Simulation summary

Crystal & Space group & System & Method & Remark & Result \\
\hline
monoclinic K2Tl3InBr6 (potassium thallium indium bromide) & C2 & +0.5% equibiaxial strain in (001) & r²SCAN & - & min. optical phonon freq. at Γ (imag. as negative) 16.26 cm-1; mean electronic dielectric constant ε_∞ 3.873; zero-frequency electronic refractive index (directional average) 1.968 \\
1T-silicon ditelluride & - & [11-20] axis strained uniaxially by -1% & r2SCAN+D3(BJ) & - & min. optical phonon freq. at Γ (imag. as negative) 82.24 cm-1 \\
MgAt2 & P42/nmc & - & r2SCAN+D3(BJ) & - & min. optical phonon freq. at Γ (imag. as negative) 19.58 cm-1 \\
rhombohedral YGaH6 (yttrium gallium hydride) & R-3m & +2% equibiaxial strain in (0001) & PET-OMAD-S (machine-learned potential) & - & min. optical phonon freq. at Γ (imag. as negative) -141.1 cm-1 \\
tetragonal SrIr2Si2 (strontium iridium silicide) & I4/mmm & - & HSE & - & min. optical phonon freq. at Γ (imag. as negative) 134.3 cm-1 \\
tetragonal intermetallic SnAuAgIn & I-4m2 & - & HISS & - & min. optical phonon freq. at Γ (imag. as negative) 46.32 cm-1 \\
monoclinic magnesium metavanadate & C2/m & +1.6% equibiaxial strain in (001) & GGA-PBEsol & doubtful: this method may have relaxed the cell to another structure than the given one & min. optical phonon freq. at Γ (imag. as negative) 76.51 cm-1; mean electronic dielectric constant ε_∞ 4.052 \\
orthorhombic MgSc2O4 (magnesium scandium oxide) & Cmcm & - & GGA-PBEsol & - & min. optical phonon freq. at Γ (imag. as negative) -35.74 cm-1; mean electronic dielectric constant ε_∞ 4.563; zero-frequency electronic refractive index (directional average) 2.136 \\
hexagonal K4Na2PSb & P-6m2 & - & GGA-PBEsol & - & min. optical phonon freq. at Γ (imag. as negative) 54.22 cm-1 \\
trigonal Sc3TiBi2P2 (scandium titanium bismuth phosphide) & P3m1 & - & r²SCAN & - & min. optical phonon freq. at Γ (imag. as negative) 57.46 cm-1 \\
trigonal Co2AlGe2 (cobalt aluminum germanide) & P-3m1 & +1% equibiaxial strain in (0001) & HSE & - & min. optical phonon freq. at Γ (imag. as negative) 142.7 cm-1 \\
MgZnSi2Sb3P & P1 & -1.6% uniaxial strain along [001] & HSE & - & min. optical phonon freq. at Γ (imag. as negative) 60.92 cm-1 \\